{"compound": "B2 CoFe", "space_group": "Pm-3m", "system": "(110) surface, 10.0 Å film", "method": "revPBE", "WF [eV]": 4.4}
{"compound": "rhombohedral LiVO2 (11-20) surface", "space_group": "R-3m, #166", "system": "film thickness 5.5 Å", "method": "AM05", "WF [eV]": 3.1}
{"compound": "Al2SbAs", "space_group": "P4mm", "system": "sheet, 2 layers", "method": "DFT-LDA", "WF [eV]": 4.7}
{"compound": "rhombohedral antimony (0001) surface", "space_group": "R-3m, #166", "system": "film thickness 18.4 Å", "method": "DFT-LDA", "WF [eV]": 4.5, "expt.": "Sb (R-3m): work function = 4.7 eV"}
{"compound": "beta-LiPb (110) surface", "system": "film thickness 7.6 Å", "method": "DFT (PBE)", "WF [eV]": 3.9}
{"compound": "trigonal tellurium (0001) surface", "system": "film thickness 7.9 Å", "method": "DFT-LDA", "WF [eV]": 5.2, "expt.": "Te (P3121): work function = 5 eV (photoelectric)"}
{"compound": "NbSnS2Se2", "space_group": "Pm", "system": "sheet, 1 layer", "method": "r2SCAN+rVV10", "WF [eV]": 5.5}
{"compound": "Au", "system": "(111) film, about 12 Å thick, with Ni for the outermost Au", "method": "DFT (PBEsol)", "WF [eV]": 4.9}
{"compound": "orthorhombic Ta2MoSi6 (001) surface", "space_group": "C222, #21", "system": "film thickness 19.6 Å", "method": "r2SCAN+rVV10", "WF [eV]": 4.0}
{"compound": "Pt3Hg", "space_group": "Pm-3m", "system": "(111) surface, 9.2 Å film", "method": "optB88-vdW", "WF [eV]": 5.4}
{"compound": "monoclinic CsYAg8 (010) surface", "space_group": "C2/m, #12", "system": "film thickness 4.7 Å", "method": "DFT (PBE)", "WF [eV]": 3.5}
{"compound": "tetragonal CaNi2Si2 (100) surface", "space_group": "I4/mmm, #139", "system": "film thickness 4.0 Å", "method": "DFT-LDA", "WF [eV]": 4.0}